| compound | symmetry | functional | remark | ΔHf [eV atom⁻¹] |
|---|---|---|---|---|
| CsK2Sb | No. 225 | DFT-PBEsol | - | -0.42 |
| Li2Na2SeTe | P4mm | DFT-PBEsol | - | -0.88 |
| Y2FeZnC | P4/mmm | DFT-r2SCAN | - | -0.33 |
| Zn2SnGeAs4 | No. 82 | DFT (LDA) | - | -0.13 |
| FeIr7 | No. 225 | PET-OMat-S (machine-learned potential) | not the ground state | -0.03 |
| W3Cr | No. 225 | DFT-r2SCAN | - | 0.12 |
| Cu5InF8 | No. 82 | BLYP | doubtful: it includes the strain energy of another functional's geometry | -1.46 |
| Ba2Sr2ZnAu | No. 115 | AM05 | doubtful: it includes the strain energy of another functional's geometry | -0.17 |